Computed values

We ran DFT-r2SCAN on a Ru_Ta center (7-fold site) in B4Ta3 (No. 71) (sublattice concentration 1/15) and found that its density of states within about 0.4 eV of the Fermi level is 0.288 states/eV per atom.